gaseous AlBr3(PMe3)⁺, doublet, cation of: tribromo(trimethylphosphine)aluminium by ωB97X-D3(BJ) => Hirshfeld charge on the Al atom 0.39 e, Hirshfeld charge on each Br atom -0.08 e, Hirshfeld charge on the trimethylphosphine ligand 0.86 e, Hirshfeld spin population on the Al atom 0.06, Hirshfeld spin population on each Br atom 0.10, Hirshfeld spin population on the trimethylphosphine ligand 0.70
gaseous Al(MeCp)Me, name: methyl(methylcyclopentadienyl)aluminium by ωB97X-D3(BJ) => Hirshfeld charge on the Al atom 0.27 e, Hirshfeld charge on the methylcyclopentadienyl ligand -0.07 e, Hirshfeld charge on the methyl ligand -0.20 e, Hirshfeld spin population on the Al atom 0.68, Hirshfeld spin population on the methylcyclopentadienyl ligand 0.15, Hirshfeld spin population on the methyl ligand 0.17
gaseous AlCl2(OH), name: dichloro(hydroxo)aluminium by ωB97X-D3(BJ) => Hirshfeld charge on the Al atom 0.61 e, Hirshfeld charge on each Cl atom -0.19 e, Hirshfeld charge on the hydroxo ligand -0.22 e
gaseous AlFI2⁻, doublet, anion of: fluorodiiodoaluminium by ωB97X-D3(BJ) => Hirshfeld charge on the Al atom 0.10 e, Hirshfeld charge on the F atom -0.37 e, Hirshfeld charge on each I atom -0.37 e, Hirshfeld spin population on the Al atom 0.72, Hirshfeld spin population on the F atom 0.04, Hirshfeld spin population on each I atom 0.12
gaseous Al(SiMe3)Cl2, name: dichloro(trimethylsilyl)aluminium by ωB97X-D3(BJ) => Hirshfeld charge on the Al atom 0.42 e, Hirshfeld charge on the trimethylsilyl ligand 0.03 e, Hirshfeld charge on each Cl atom -0.22 e
gaseous AlOCl, name: chlorooxoaluminium by ωB97X-D3(BJ) => Hirshfeld charge on the Al atom 0.71 e, Hirshfeld charge on the O atom -0.58 e, Hirshfeld charge on the Cl atom -0.13 e
gaseous AlH2(SiMe3)⁺, doublet, cation of: dihydrido(trimethylsilyl)aluminium by ωB97X-D3(BJ) => Hirshfeld charge on the Al atom 0.56 e, Hirshfeld charge on each lone H on the central Al -0.10 e, Hirshfeld charge on the trimethylsilyl ligand 0.65 e, Hirshfeld spin population on the Al atom 0.28, Hirshfeld spin population on each lone H on the central Al 0.03, Hirshfeld spin population on the trimethylsilyl ligand 0.65
gaseous Al(OiPr)2⁻, singlet, anion of: diisopropoxoaluminium by ωB97X-D3(BJ) => Hirshfeld charge on the Al atom -0.10 e, least positive Hirshfeld charge on one isopropoxo ligand -0.45 e, most positive Hirshfeld charge on one isopropoxo ligand -0.44 e
gaseous AlH(OH2), name: aquahydridoaluminium by ωB97X-D3(BJ) (remark: a structure keeps a stray imaginary mode) => Hirshfeld charge on the Al atom 0.02 e, Hirshfeld charge on the lone H on the central Al -0.24 e, Hirshfeld charge on the aqua ligand 0.22 e
gaseous Al(OH)3⁺, doublet, cation of: trihydroxoaluminium by ωB97X-D3(BJ) => Hirshfeld charge on the Al atom 0.96 e, least positive Hirshfeld charge on one hydroxo ligand -0.13 e, most positive Hirshfeld charge on one hydroxo ligand 0.09 e, Hirshfeld spin population on the Al atom 0.01, lowest Hirshfeld spin population on one hydroxo ligand 0.00, highest Hirshfeld spin population on one hydroxo ligand 0.51
gaseous Al(EtCp)Me2, name: (ethylcyclopentadienyl)dimethylaluminium by ωB97X-D3(BJ) => Hirshfeld charge on the Al atom 0.48 e, Hirshfeld charge on the ethylcyclopentadienyl ligand -0.04 e, Hirshfeld charge on each methyl ligand -0.23 e
gaseous AlMe2F⁺, doublet, cation of: fluorodimethylaluminium by ωB97X-D3(BJ) => Hirshfeld charge on the Al atom 0.85 e, least positive Hirshfeld charge on one methyl ligand 0.07 e, most positive Hirshfeld charge on one methyl ligand 0.33 e, Hirshfeld charge on the F atom -0.24 e, Hirshfeld spin population on the Al atom 0.12, lowest Hirshfeld spin population on one methyl ligand 0.17
gaseous Al(iBu), name: isobutylaluminium by ωB97X-D3(BJ) => Hirshfeld charge on the Al atom 0.19 e, Hirshfeld charge on the isobutyl ligand -0.19 e
gaseous AlF3(thf), name: trifluoro(tetrahydrofuran)aluminium by ωB97X-D3(BJ) => Hirshfeld charge on the Al atom 0.58 e, Hirshfeld charge on each F atom -0.32 e, Hirshfeld charge on the tetrahydrofuran ligand 0.39 e
gaseous AlCl(OH)2, name: chlorodihydroxoaluminium by ωB97X-D3(BJ) => Hirshfeld charge on the Al atom 0.67 e, Hirshfeld charge on the Cl atom -0.21 e, Hirshfeld charge on each hydroxo ligand -0.23 e
gaseous AlMe2(StBu), name: (tert-butanethiolato)dimethylaluminium by ωB97X-D3(BJ) => Hirshfeld charge on the Al atom 0.51 e, Hirshfeld charge on each methyl ligand -0.18 e, Hirshfeld charge on the tert-butanethiolato ligand -0.15 e